First-principles data

Formula; Symmetry; Method; Result
Sn4AsS2Cl; Pm; rev-vdW-DF2; E_form -0.49 eV per atom
monoclinic ordered Sr₀.₅Ca₀.₅Al₂Si₂; #10; WC; D(E) averaged from about 0.4 eV below to about 0.4 eV above EF 0.140 states/eV per atom